Simulation summary

We ran r2SCAN+rVV10 on a shorted capacitor of monoclinic (P21/c) Hf0.5Zr0.5O2 (001) between Ti-ended TiN(111) electrodes (8 cation planes thick, ordered alloy, clamped to the polar phase's lattice, twofold axis a along the polar phase's long axis, rock-salt TiN strained to fit the film, abrupt single-domain model) (remark: the same calculation in HSE06 missed its lab check) and found that its electron barrier (mean of both interfaces) is 0.52 eV and its hole barrier (mean of both interfaces) is 3.85 eV.
When a shorted capacitor of wurtzite GaN (0001) between CoAl(110) electrodes (8 cation planes thick, CsCl-type CoAl strained to fit the film, abrupt single-domain model) is calculated with HSE06 band edges on the r2SCAN+rVV10 line-up (remark: this method missed its lab check; sensitive to spin; in GaN, electron barriers came out too high and hole barriers too low), the electron barrier (interface that the polarization points away from) is 0.97 eV, the electron barrier (interface that the polarization points toward) is 1.82 eV, the hole barrier (interface that the polarization points away from) is 2.27 eV and the hole barrier (interface that the polarization points toward) is 1.42 eV.
When a short-circuited thin-film capacitor of (001)-oriented P4mm BaTiO₃ contacted by the RuO₂ planes of two SrRuO₃(001) electrodes (17-cation-layer film, BaO termination, biaxial epitaxial strain of -1%, SrRuO₃ (cubic perovskite) strained to the film lattice, abrupt monodomain model) is calculated with TASK on r2SCAN+rVV10 geometries (remark: the same calculation in HSE06 missed its lab check; sensitive to spin; a band edge is near the Fermi level in r2SCAN+rVV10, so carriers may spill into the film), the electron barrier (interface that the polarization points away from) is 1.39 eV, the electron barrier (interface that the polarization points toward) is 0.30 eV, the hole barrier (interface that the polarization points away from) is 1.24 eV and the hole barrier (interface that the polarization points toward) is 2.33 eV.
We ran RPBE on r2SCAN+rVV10 geometries on a shorted capacitor of polar (Pca21) Hf0.5Zr0.5O2 (001) between W(110) electrodes (8 cation planes thick, ordered alloy, bcc W strained to fit the film, abrupt single-domain model, polarization counted from cubic fluorite, with 1/6 O added for each outermost cation at its top interface, polarized toward the top interface) (remark: the same calculation in HSE06 missed its lab check) and found that its electron barrier (interface that the polarization points away from) is 1.43 eV, its electron barrier (interface that the polarization points toward) is 1.67 eV, its hole barrier (interface that the polarization points away from) is 2.73 eV and its hole barrier (interface that the polarization points toward) is 2.49 eV.